Ru-Pt-Ni compound Ru2PtNi (P3m1) by PET-OMat-S (machine-learned potential) → elastic constant C44 70.02 GPa, Poisson's ratio (Hill average) 0.327, longitudinal speed of sound in a polycrystal 5.229 km/s, transverse speed of sound in a polycrystal 2.654 km/s, elastic Debye temperature 370.6 K
HgZn2SeTe2 (P3m1) by PET-OMat-S (machine-learned potential) → elastic constant C44 3.97 GPa, Poisson's ratio (Hill average) 0.386, longitudinal speed of sound in a polycrystal 2.957 km/s, transverse speed of sound in a polycrystal 1.272 km/s, elastic Debye temperature 137.9 K
La-Ti-Pb compound LaTiPb (P63/mmc) by MACE-MPA-0 (machine-learned potential) → elastic constant C44 34.19 GPa, Poisson's ratio (Hill average) 0.266, longitudinal speed of sound in a polycrystal 3.280 km/s, transverse speed of sound in a polycrystal 1.851 km/s, elastic Debye temperature 207.4 K
BaCdW2O8 (I-4) by PET-MAD-S 1.6 (machine-learned potential) → elastic constant C44 0.39 GPa, Poisson's ratio (Hill average) 0.449
V4WCN4 (P3m1) by PET-OMat-S (machine-learned potential) → elastic constant C44 184.3 GPa, Poisson's ratio (Hill average) 0.231, longitudinal speed of sound in a polycrystal 8.698 km/s, transverse speed of sound in a polycrystal 5.142 km/s, elastic Debye temperature 811.8 K
Cr6PAs5 (R32) by SevenNet-l3i5 (machine-learned potential) → elastic constant C44 77.69 GPa
Ga7PAs6 (R3) by PET-MAD-S 1.6 (machine-learned potential) → elastic constant C44 36.69 GPa, Poisson's ratio (Hill average) 0.237, Vickers hardness (empirical estimate) 6.224 GPa, longitudinal speed of sound in a polycrystal 4.830 km/s, transverse speed of sound in a polycrystal 2.836 km/s, elastic Debye temperature 331.9 K
manganese iron nickel germanide (MnFe2NiGe2) (P3m1) by MACE-MPA-0 (machine-learned potential) → elastic constant C44 43.06 GPa
Pb2GeSe3 (P-3m1) by LDA (remark: doubtful) → elastic constant C44 60.17 GPa, Poisson's ratio (Hill average) 0.238, longitudinal speed of sound in a polycrystal 3.788 km/s, transverse speed of sound in a polycrystal 2.223 km/s, elastic Debye temperature 251.0 K
Fe-Co-Pd compound Fe2Co7Pd (P3m1) by PET-OMat-S (machine-learned potential) → elastic constant C44 38.09 GPa, Poisson's ratio (Hill average) 0.339, longitudinal speed of sound in a polycrystal 4.898 km/s, transverse speed of sound in a polycrystal 2.420 km/s, elastic Debye temperature 357.8 K
Cs (Im-3m) by PW91 → elastic constant C44 1.41 GPa, Poisson's ratio (Hill average) 0.359 [expt.: C44 = 1.48 GPa (bcc, single crystal, 78 K), Poisson's ratio = 0.3 (bcc)]
HfZrGeO6 (P3m1) by CHGNet 0.3.0 (machine-learned potential) → elastic constant C44 145.1 GPa, Poisson's ratio (Hill average) 0.374, longitudinal speed of sound in a polycrystal 6.599 km/s, transverse speed of sound in a polycrystal 2.957 km/s, elastic Debye temperature 452.0 K
Co-Al compound CoAl2 (P-3m1) by SevenNet-0 (machine-learned potential) → elastic constant C44 30.44 GPa, Poisson's ratio (Hill average) 0.419, longitudinal speed of sound in a polycrystal 6.820 km/s, transverse speed of sound in a polycrystal 2.543 km/s, elastic Debye temperature 359.4 K
Co6ZrSiGe5 (P-6m2) by PET-OMat-S (machine-learned potential) → elastic constant C44 72.64 GPa
ordered Cd0.8Hg0.2S (R3m) by PET-OMat-S (machine-learned potential) → elastic constant C44 15.31 GPa
Zn2SeTe (P3m1) by Stillinger-Weber (force field) → elastic constant C44 28.31 GPa, Poisson's ratio (Hill average) 0.316, longitudinal speed of sound in a polycrystal 4.724 km/s, transverse speed of sound in a polycrystal 2.449 km/s, elastic Debye temperature 276.7 K